{"compound": "bare Mo(110)", "system": "surface Mo atom (bonded to 10 Mo, and to Cl of the adsorbate; level with the adsorbate-free surface's top heavy atom; one of 2 alike) beside intact adsorbed AlMeCl2, coverage 0.89 per nm²", "method": "r²SCAN ΔSCF on r²SCAN+rVV10 geometries", "remark": "its lab check passed, but had no case like this; at best metastable, as a reacted form is lower", "core-level Mo 3d5/2 binding energy (from the Fermi level, calibrated to one measured line) [eV]": 227.75, "core-level Mo 3d5/2 binding-energy shift (relative to the substrate's own line) [eV]": -0.15, "initial-state part of the Mo 3d5/2 shift (relative to the substrate's own line) [eV]": -0.01, "final-state (screening) part of the Mo 3d5/2 shift (relative to the substrate's own line) [eV]": -0.14}